Computed values

A Zn atom (bonded to 3 O; 3.78 Å from the defect) at an O vacancy (charge +2; the missing O was bonded to 3 Ga; nearest metals Ga at 1.8 Å, Ga at 2.2 Å, Ga at 2.5 Å, Zn at 2.9 Å and Zn at 3.8 Å) in amorphous gallium zinc oxide with an atomic Ga:Zn ratio of 1:1 was studied in LAK on r2SCAN geometries (remark: such values missed their lab check; a learned potential made the glass; includes a lasting rearrangement of the glass), where its nuclear quadrupole coupling constant C_Q of ⁶⁷Zn equals 49.2 MHz.